Simulation summary

## monoclinic ordered InP0.5As0.5 [P2_1/m, No. 11]
r²SCAN results
E_form: -0.23 eV/atom